Calculated properties

Compound, Space group, Functional, Average on-site harmonic force constant for rubidium [N/m], Average on-site harmonic force constant for sodium [N/m], Average on-site harmonic force constant for sulfur [N/m]
rubidium sodium sulfide (RbNaS), P4/nmm, r²SCAN+rVV10, 30, 47, 60